Simulation summary

C on O's site next to In on Hf's site in monoclinic HfO2 in P21/c (in its lowest form at each charge) was studied in DD-r2SCAN (remark: not checked against measurements), where its relaxation volume in charge state 0 equals 8.0 Å^3.